DFT results

bilayer of a-ZrO2 on top of a-Al2O3, Zr atom (bonded to 6 O at 1.94 to 2.37 Å; 2.1 Å from the defect's centre; 0.4 Å into the amorphous ZrO2 from the interface) at an O vacancy (charge +2; 0.5 Å into the amorphous Al2O3 from the interface) in a stack
functional: HSE06
remark: one small model of the interface; includes a wider rearrangement of the stack
q_Zr (IAO, ground state): 1.65 e

amorphous SiO2 with an orthorhombic Hf0.5Zr0.5O2(100) overlayer, Zr atom (bonded to 1 F at 2.13 Å and 6 O at 2.13 to 2.34 Å; bonded to the added F; 1.6 Å into the orthorhombic Hf0.5Zr0.5O2 from the interface) at an O vacancy with added F (charge 0; spin moment 1 μB; 0.7 Å into the orthorhombic Hf0.5Zr0.5O2 from the interface) in a stack
functional: HSE06
remark: one small model of the interface; the alloy is an ordered stand-in
q_Zr (IAO, ground state): 1.34 e